Compound	System	Method	Remark	log10 of the uptake rate ratio of Mo(110) to Si3N4 at 150 °C
uncovered Mo(110) vs. NH2/NH-terminated amorphous Si3N4 (4.3 and 4.3 per nm² respectively)	initial uptake of Mo(CO)6 after the inhibitor butylamine (100 Pa; a full layer wherever it stays), precursor pressure of 10 Pa	transition-state theory on r²SCAN+rVV10 (no better than guessing on published processes)	this method missed its lab check on sticking probabilities; first steps on ideal surfaces, not a film's selectivity; one patch of a glass that a learned potential made; the slab has a lower form; this approach missed its lab check on selectivity; uptake on Si3N4 may be too low	-26.5